First-principles data

low quartz (SiO$_{2}$), carbon atom occupying a silicon lattice site, net spin moment: 1 μB for charge +1, 0 μB for charge 0 | HISS + one-dimensional multiphonon theory with HSE06 coupling (remark: one vibration describes it poorly; the carrier changes its orbital on the way; from an extrapolated curve; near or past the s-wave limit, so it only shows fast capture; such values missed their lab check badly, and real capture can be far faster) | hole capture cross section by direct multiphonon emission at 300 K for the defect in charge state 0: 5.5e-20 cm²
4H-SiC, chlorine atom occupying a carbon lattice site neighboring a vacancy on the carbon sublattice, both defects at cubic (k) sites of the C sublattice, net magnetic moment 0 μB at q = +3 and 1 μB at q = +2, not the lowest-energy form but a metastable one at q = +3 | r²SCAN + one-dimensional multiphonon theory with HSE06 coupling (remark: from an extrapolated curve; other routes probably dominate; such values missed their lab check badly, and real capture can be far faster) | direct multiphonon electron capture cross-section at 300 K, charge state +3: 2.2e-21 cm²
β-Si$_{3}$N$_{4}$, niobium atom occupying a silicon lattice site, net magnetization 0 μB (q = -3), 1 μB (q = -4), metastable geometry for q = -3 | HISS + one-dimensional multiphonon theory with HSE06 coupling (remark: one charge is never the lowest (negative U); an unsure charge correction; the repulsion is overstated; such values missed their lab check badly, and real capture can be far faster) | direct multiphonon electron capture cross-section at 300 K, charge state -3: 1.7e-23 cm²
monoclinic HfO$_{2}$ [P2$_{1}$/c], carbon at an interstitial site, net spin moment: 1 μB for charge +1, 0 μB for charge 0 | HISS + one-dimensional multiphonon theory with HSE06 coupling (remark: near or past the s-wave limit, so it only shows fast capture; such values missed their lab check badly, and real capture can be far faster) | direct multiphonon electron capture cross-section at 300 K, charge state +1: 1.7e-14 cm²
corundum (Al$_{2}$O$_{3}$), hydrogen at an interstitial site, net spin moment: 0 μB for charge +1, 1 μB for charge 0 | HSE06 + one-dimensional multiphonon theory (remark: one charge is never the lowest (negative U); one vibration describes it poorly; from an extrapolated curve; other routes probably dominate; such values missed their lab check badly, and real capture can be far faster) | direct multiphonon electron capture cross-section at 300 K, charge state +1: 1.4e-18 cm² | direct multiphonon electron capture cross-section at 150 K, charge state +1: 2.3e-18 cm² | direct multiphonon electron capture cross-section at 450 K, charge state +1: 2.7e-18 cm² | electron trapping coefficient at 300 K via direct multiphonon emission, trap charge state +1 prior to capture: 2.7e-11 cm³/s | E$_{a}$ of the electron capture cross section around 300 K, defect initially in charge state +1: 0.01 eV
hexagonal GaN, iridium at an interstitial site, net magnetization 0 μB (q = +3), 1 μB (q = +2), metastable geometry for q = +2 | HISS + one-dimensional multiphonon theory with HSE06 coupling (remark: one charge is never the lowest (negative U); the carrier changes its orbital on the way; the repulsion is overstated; such values missed their lab check badly, and real capture can be far faster) | hole capture cross section by direct multiphonon emission at 300 K for the defect in charge state +2: 2.8e-22 cm²
ZnGaInO$_{4}$ [P2/m], selenium atom occupying an oxygen lattice site, cation-ordered structure, O site coordinated by 2 Ga + 2 Zn, average distance 2.03 Å, total magnetic moment 1 μB for q = +1 and 0 μB for q = 0, metastable configuration for q = 0 | DD-r²SCAN + one-dimensional multiphonon theory with HSE06 coupling (remark: one charge is never the lowest (negative U); other routes probably dominate; depends on where the coupling is taken; such values missed their lab check badly, and real capture can be far faster) | direct multiphonon electron capture cross-section at 300 K, charge state +1: 2.2e-21 cm²
diamond cubic Si, copper on a lattice site, net spin moment: 0 μB for charge -1, 1 μB for charge -2 | HISS + one-dimensional multiphonon theory with HSE06 coupling (remark: the spin is unsure; a lower electronic state was found; the carrier changes its orbital on the way; such values missed their lab check badly, and real capture can be far faster) | direct multiphonon electron capture cross-section at 300 K, charge state -1: 9.6e-18 cm²
β-Ga$_{2}$O$_{3}$, nitrogen at an interstitial site, net magnetization 0 μB (q = +3), 1 μB (q = +2), metastable geometry for q = +3 | HISS + one-dimensional multiphonon theory with HSE06 coupling (remark: the same atoms are lower as another defect; the host also self-traps holes; the repulsion is overstated; such values missed their lab check badly, and real capture can be far faster) | hole capture cross section by direct multiphonon emission at 300 K for the defect in charge state +2: 2.3e-24 cm²
monoclinic ZrO$_{2}$, osmium atom occupying a zirconium lattice site, net spin moment: 1 μB for charge -1, 0 μB for charge -2 | HISS + one-dimensional multiphonon theory with HSE06 coupling (remark: the carrier changes its orbital on the way; such values missed their lab check badly, and real capture can be far faster) | direct multiphonon electron capture cross-section at 300 K, charge state -1: 1.1e-16 cm²